Computed values

HISS predicts that interstitial oxygen near the interface of SiO2 with Si0.75Ge0.25(110) pseudomorphically strained to Si (0.3 Å into the Si0.75Ge0.25 from interface 1, bonded to 2 Si at charge 0) (remark: one site in one model; shallow levels aren't counted) has a thermodynamically stable charge state for all Fermi levels in the Si0.75Ge0.25 gap of 0.00 e.

HSE06 predicts that a Si dangling bond (backed by one Ge, one O and one Si) with P in place of the Si near the interface of HfO2/SiO2 on Si0.75Ge0.25(001) strained to Si (0.6 Å into the Si0.75Ge0.25 from interface 1, the upper (001) face of Si0.75Ge0.25 against SiO2) (remark: one site in one model; shallow levels aren't counted) has a thermodynamically stable charge state for all Fermi levels in the Si0.75Ge0.25 gap of 0.00 e.